[HSE06] Sr2CrRuO6 in R-3, rhombohedral: theoretical minimum vertical gap between the valence and conduction bands = 2.24 eV, ρ = 6.04 g/cm^3
[PBE] NaTiSi2O6 pyroxene in C2/c, monoclinic: theoretical minimum vertical gap between the valence and conduction bands = 0.18 eV
[HSE06] TlIn3Se4 in I422, tetragonal: theoretical minimum vertical gap between the valence and conduction bands = 0.75 eV
[HSE06] CsNaO in P4/nmm, tetragonal: theoretical minimum vertical gap between the valence and conduction bands = 2.60 eV, ρ = 4.25 g/cm^3, decomposition energy ΔE_d (compound minus competing phases) = 29 meV atom⁻¹
[HSE06] Pb3PO2F7 in Amm2, orthorhombic: theoretical minimum vertical gap between the valence and conduction bands = 6.27 eV
[HSE06] AgAl3Te5 in P1, triclinic: theoretical minimum vertical gap between the valence and conduction bands = 2.45 eV
[HSE06] La4BiO4I in C2/m, monoclinic: theoretical minimum vertical gap between the valence and conduction bands = 0.65 eV
[HSE06] CsNaSn2Se5 in Cc, monoclinic: theoretical minimum vertical gap between the valence and conduction bands = 1.82 eV
[PBE] Cs2Mg3Se4 in Ibam, orthorhombic, spin polarisation off: theoretical minimum vertical gap between the valence and conduction bands = 2.76 eV
[HSE06] CaGaSiH in P3m1, trigonal: theoretical minimum vertical gap between the valence and conduction bands = 1.82 eV
[r2SCAN+U] FeOF in P1: theoretical minimum vertical gap between the valence and conduction bands = 2.55 eV
[HSE06] CaZn2P2 in P-3m1: theoretical minimum vertical gap between the valence and conduction bands = 1.92 eV